{"compound": "ordered Ti0.75Hf0.25", "space_group": "Amm2", "method": "GGA-PBEsol", "remark": "doubtful: it relaxed to a cell whose proportions differ from the given one's by over 8%", "bulk resistivity × MFP, basal plane [10⁻¹⁶ Ω m²]": 12.66, "(ρλ)_c [10⁻¹⁶ Ω m²]": 14.96}
{"compound": "TiZrTaS6", "space_group": "P3m1", "method": "r2SCAN+D3(BJ)", "D(E) averaged from about 0.2 eV below to about 0.2 eV above E_F [states/eV per atom]": 0.330, "VRH shear modulus G [GPa]": 30.04, "Young's modulus (Voigt–Reuss–Hill average) [GPa]": 73.03, "C11 [GPa]": 153.3, "C12 [GPa]": 33.79, "C13 [GPa]": 9.23}